Computed values

- SrMg4Sn2 (P42/mnm, tetragonal): r2SCAN G 24.4 GPa, elastic modulus (E) 61.4 GPa, Poisson coefficient 0.26, D_calc 3.81 g/cm3, bulk modulus (K) 42.1 GPa, A^U 0.34
- U6Ni (I4/mcm): r2SCAN ħω_p 2.47 eV, rms band velocity at the Fermi level 1.60 ×10⁵ m/s, product of resistivity and mean free path 14.8 ×10⁻¹⁶ Ω m², lowest free-carrier plasma energy 2.06 eV, maximum Drude plasma frequency 3.13 eV, ρλ product along the best axis 10.4 ×10⁻¹⁶ Ω m²
- rock-salt KBr: r²SCAN+rVV10 energy spacing of the two uppermost valence bands 0.00 eV
- Ac3As2Se (Immm): r²SCAN+rVV10 DOS(EF) (with SOC) 0.29 per eV per atom
- ScHf2Co (Pnma, orthorhombic): r2SCAN L* value 79, color coordinate a* -1, CIE b* 2, chroma (C*ab) 3
- NaHg6Tl (P4/mmm): r2SCAN ε2^inter(3 eV) 11, ε2^inter(5 eV) 2.8
- ScNiPd (C2/m): r2SCAN ε2^inter(3 eV) 14, ε2^inter(5 eV) 8.0
- Sr4NiZn3 (Pmm2): r2SCAN formation enthalpy -0.14 eV per atom
- Rb3CmO4 (P2/c, monoclinic): r²SCAN shifted to the HSE06 gap RI at 589 nm (19° from the c axis) 1.63, refractive index at 589 nm for light polarized at 38° to a 2.12, index of refraction for b-polarized light (589 nm) 2.17
- Ti2Pt2GaAl (P-6m2, hexagonal): r2SCAN magnitude of the Ti spin magnetic moment with spin-orbit coupling 0.43 Bohr magnetons
- HfVSi2O7 (C2): r²SCAN+U 5d orbital population per Hf atom (occupied states) 1.6, mean energy of the filled hafnium 5d states measured from the valence band edge -6.42 eV, 3d orbital population per V atom (occupied states) 3.4, mean energy of the filled vanadium 3d states measured from the valence band edge -0.72 eV, 3p orbital population per Si atom (occupied states) 0.9, mean energy of the filled silicon 3p states measured from the valence band edge -7.24 eV
- TbMoB4 (Pbam, orthorhombic): r²SCAN shifted to the HSE06 gap refractive index extrapolated to infinite wavelength 5.41, ε_inf 29.3, index of refraction n for 589 nm light 3.88, Δn (long-wavelength limit) 0.536, birefringence Δn at 589 nm 0.265, direct optical absorption onset E_onset at 1 μm⁻¹ 0.61 eV
- La3CmO4Cl4 (Pmm2, orthorhombic): r2SCAN avg. Bader vol. (La) 18.9 Å3, average Bader volume of Cm 18.1 Å3, avg. Bader vol. (O) 12.6 Å3, avg. Bader vol. (Cl) 26.4 Å3
- C4H8K2N4NiO10 (P21/c, monoclinic): r²SCAN+U+rVV10 3p orbital population per K atom (occupied states) 6.0, mean energy of the filled potassium 3p states measured from the valence band edge -12.54 eV, 3d orbital population per Ni atom (occupied states) 8.5, mean energy of the filled nickel 3d states measured from the valence band edge -1.96 eV, 2p orbital population per C atom (occupied states) 1.9, mean energy of the filled carbon 2p states measured from the valence band edge -6.67 eV
- Na3LiNp2N6 (C2/m): r2SCAN hole effective mass at 8° from the a* axis 1.4 m₀, mh* (∥ b) 2.1 m₀, hole effective mass mh* at 8° from [001] 4.3 m₀
- MgAg7Al4 (P-3m1, trigonal): r2SCAN ε2^inter(0.5 eV) 19, ε2^inter(0.75 eV) 8.5, ε2^inter(1 eV) 8.2, ε2^inter(1.25 eV) 10, ε2^inter(1.5 eV) 17, ε2^inter(2 eV) 24
- HfTiCuZn (F-43m, cubic): r2SCAN DOS(EF) (with SOC) 0.68 per eV per atom, SOC-corrected cohesive energy 4.16 eV per atom
- La5Co2Pd (I4/mcm, tetragonal): r2SCAN formation enthalpy -0.17 eV per atom
- Ca2AgCuF8 (P-1, triclinic): r2SCAN elastic stiffness C11 94.0 GPa, elastic stiffness C12 41.1 GPa, elastic stiffness C13 52.9 GPa, elastic stiffness C22 126 GPa, elastic stiffness C23 43.9 GPa, elastic stiffness C33 93.2 GPa
- Sr3Mg2Zn4 (C2/m): r2SCAN ħω_p 3.37 eV, rms band velocity at the Fermi level 4.23 ×10⁵ m/s, product of resistivity and mean free path 20.5 ×10⁻¹⁶ Ω m², lowest free-carrier plasma energy 2.38 eV, maximum Drude plasma frequency 4.23 eV, ρλ product along the best axis 13.9 ×10⁻¹⁶ Ω m²
- K3Ca2RuO6 (C2/m, monoclinic): r²SCAN shifted to the HSE06 gap refractive index extrapolated to infinite wavelength 1.98, ε_inf 3.92, index of refraction n for 589 nm light 2.06, Δn (long-wavelength limit) 0.064, birefringence Δn at 589 nm 0.079, Abbe coefficient 14
- AgAuIn2O4 (P-6m2, hexagonal): r2SCAN G 33.3 GPa, elastic modulus (E) 92.2 GPa, Poisson coefficient 0.38, D_calc 8.42 g/cm3, bulk modulus (K) 127 GPa, A^U 4.5
- 3R-Y2Ni7: r2SCAN G 64.2 GPa, elastic modulus (E) 169 GPa, Poisson coefficient 0.31, D_calc 7.86 g/cm3, bulk modulus (K) 150 GPa, A^U 0.17
- Cs2NaCrCl6 (P-3m1, trigonal): HSE06 computed minimum direct energy gap 4.27 eV